A neutral Mg interstitial in MgYZn4 (space group P6/mmm) (36-atom cell) was studied in MS-PBEl, where its density of states within about 0.4 eV of the Fermi level equals 0.445 states/eV per atom.

Within PBEsol, the (1 1 0) surface plane of tetragonal MnAuAg (space group No. 107) (9.4 Å film) is found to have a surface energy of 1.25 J/m2.

Within PBEsol, a (100) film of Cu8Al (about 8 Å thick ({110} on the underlying cubic axes)) is found to have a lattice constant a of 3.617 Å, a lattice constant b of 7.601 Å, a mean distance to the nearest neighbour of 2.469 Å and a height between the outermost atoms of 6.150 Å.

Within r2SCAN, hexagonal ZrTaW₄ (space group No. 186) is found to have a formation energy of -0.02 eV/atom.